Calculated properties

## PdZnPb8 in C222, +1.6% biaxial strain in the (010) plane
PBEsol results
remark: doubtful: the k-mesh, or the interpolation on it, may be too coarse
DOS near EF (about ±0.2 eV): 0.505 states/eV per atom